Calculated properties

Crystal  Space group  Case  Method  Remark  Isotropic ¹³C hyperfine coupling a [MHz]  Axial ¹³C hyperfine coupling b (A∥ = a + 2b) [MHz]
3C-SiC  No. 216  phosphorus-for-silicon substitution next to an interstitial hydrogen atom, 3C polytype, charge +1, spin 1/2, about C3v symmetry, nucleus: C with 4 Si at 1.86 to 1.89 Å, 4.37 Å from the atom with the most spin, mean of 3 alike  r2SCAN on HSE06 geometries  this charge is never the stable one; in a test radical the isotropic part was over 25% off the all-electron value  23.9  1.65